First-principles data

At the LAK level, oxygen vacancy in TiN(111)/a-HfO2/TiN(111) stack (+5.2 O/nm²) (interface 1, a-HfO2 side, 7.3 Å from the electrode's surface plane, site bonded to 3 Hf, 8.6×10¹³ /cm²) (remark: one site in one model; includes a wider rearrangement of the stack; far spins add noise; not checked against measurements) shows a formation energy at the Fermi energy of the electrode, using the O2 molecule as the chemical potential reference of 4.87 eV, a ΔE_scav for O from this site to an interstitial position in the bulk-like part of the electrode (< 0 favourable) of 6.26 eV, an energy change on transferring O from this site to a pre-existing N vacancy in the gate metal (negative if favorable) of 0.08 eV and a ΔE(O: this site → nearer interface), negative if favorable of -1.06 eV.